Calculated properties

- P$_2$SeO$_7$ (Pa$\bar{3}$, no. 205): hybrid DFT (HSE06) computed direct band gap 4.92 eV, computed E$_{gap}$ with SO coupling 4.75 eV, computed smallest direct gap including spin–orbit coupling (SOC) 4.75 eV
- MoCr$_3$La$_2$Sr$_2$O$_{12}$ (C2/m, no. 12): hybrid DFT (HSE06) computed direct band gap 1.51 eV
- TaRbFr$_2$Po$_4$ (I$\bar{4}$2m, no. 121): hybrid DFT (HSE06) computed direct band gap 1.83 eV, computed E$_{gap}$ with SO coupling 1.34 eV, computed smallest direct gap including spin–orbit coupling (SOC) 1.34 eV
- BiSr$_2$BaN (P4/mmm, no. 123): hybrid DFT (HSE06) computed direct band gap 0.44 eV, computed E$_{gap}$ with SO coupling 0.27 eV, computed smallest direct gap including spin–orbit coupling (SOC) 0.27 eV
- HgCsTe (Immm, no. 71): hybrid DFT (HSE06) computed direct band gap 1.04 eV, computed E$_{gap}$ with SO coupling 0.99 eV, computed smallest direct gap including spin–orbit coupling (SOC) 0.99 eV
- Ga$_3$LaCaS$_7$ (P2$_1$, no. 4): DFT (r2SCAN) computed direct band gap 2.70 eV
- YBaNaCl$_6$ (P$\bar{3}$1c, no. 163): hybrid DFT (HSE06) computed direct band gap 6.73 eV, computed E$_{gap}$ with SO coupling 6.68 eV
- Bi$_2$PmNa$_3$Te$_6$ (C2/m, no. 12): hybrid DFT (HSE06) (remark: 4f levels left out) computed direct band gap 2.44 eV
- NpPm$_2$N$_4$ (Pbam, no. 55): hybrid DFT (HSE06) (remark: 4f levels left out) computed direct band gap 2.51 eV
- Mg$_2$BaN$_2$ (I4/mmm, no. 139): hybrid DFT (HSE06) computed direct band gap 2.82 eV, computed E$_{gap}$ with SO coupling 2.43 eV
- C$_{15}$H$_{15}$BrO$_3$ (P2$_1$, no. 4): r²SCAN+rVV10 computed direct band gap 3.24 eV
- K$_3$SnCO$_7$P (P2$_1$/m, no. 11): DFT (r2SCAN) computed direct band gap 4.33 eV, computed E$_{gap}$ with SO coupling 3.78 eV
- Mn2FeMoO6 (P1): hybrid DFT (HSE06) computed direct band gap 1.29 eV
- InZnBrCl$_2$ (P2$_1$/m, no. 11): hybrid DFT (HSE06) computed direct band gap 3.82 eV, computed E$_{gap}$ with SO coupling 3.77 eV
- AgRbH$_2$Br$_4$ (I222, no. 23): hybrid DFT (HSE06) computed direct band gap 4.48 eV, computed E$_{gap}$ with SO coupling 4.26 eV
- RbLaCr2O8 (P4/nnc): hybrid DFT (HSE06) computed direct band gap 3.83 eV, computed E$_{gap}$ with SO coupling 3.83 eV
- suolunite (Ca2Si2O5(OH)2·H2O) (Fdd2): hybrid DFT (HSE06) computed direct band gap 7.07 eV, computed E$_{gap}$ with SO coupling 7.07 eV
- PaBa$_2$RbO$_5$ (Immm, no. 71): hybrid DFT (HSE06) computed direct band gap 4.69 eV, computed E$_{gap}$ with SO coupling 4.17 eV, computed smallest direct gap including spin–orbit coupling (SOC) 4.45 eV
- CaGdO$_4$B (Pnma, no. 62): hybrid DFT (HSE06) computed direct band gap 5.82 eV
- Pd$_3$Fr$_2$Te$_4$ (Fmmm, no. 69): hybrid DFT (HSE06) computed direct band gap 1.50 eV, computed E$_{gap}$ with SO coupling 1.19 eV, computed smallest direct gap including spin–orbit coupling (SOC) 1.46 eV
- PmCuMgSe3 (P21/m): hybrid DFT (HSE06) (remark: 4f levels left out) computed direct band gap 1.50 eV
- C$_{24}$H$_{28}$O$_{11}$S$_2$ (C2, no. 5): r²SCAN+rVV10 computed direct band gap 4.33 eV
- Cs3EuSb2O6 (P-3m1): hybrid DFT (HSE06) computed direct band gap 2.46 eV
- PrSc3(BO3)4 (C2/c): hybrid DFT (HSE06) (remark: 4f levels left out) computed direct band gap 6.55 eV
- LiLa2AsO6 (C2/m): hybrid DFT (HSE06) computed direct band gap 5.61 eV, computed E$_{gap}$ with SO coupling 5.37 eV
- V$_5$Na$_3$O$_{14}$ (P31m, no. 157): hybrid DFT (HSE06) computed direct band gap 3.70 eV, computed E$_{gap}$ with SO coupling 3.63 eV
- GaNa$_6$F$_{12}$ (R$\bar{3}$, no. 148): hybrid DFT (HSE06) computed direct band gap 3.15 eV
- Zn$_2$Tl$_2$KF$_7$ (I4/mmm, no. 139): hybrid DFT (HSE06) computed direct band gap 5.10 eV, computed E$_{gap}$ with SO coupling 4.89 eV, computed smallest direct gap including spin–orbit coupling (SOC) 4.89 eV
- InHCl (I4/mmm, no. 139): hybrid DFT (HSE06) computed direct band gap 3.53 eV, computed E$_{gap}$ with SO coupling 3.45 eV
- BSeF (P3m1, no. 156): hybrid DFT (HSE06) computed direct band gap 5.08 eV, computed E$_{gap}$ with SO coupling 3.92 eV, computed smallest direct gap including spin–orbit coupling (SOC) 4.95 eV
- CeKSeS (R3m, no. 160): r²SCAN+rVV10 computed direct band gap 0.91 eV
- CuTi3V2(PO4)6 (P1): hybrid DFT (HSE06) computed direct band gap 1.65 eV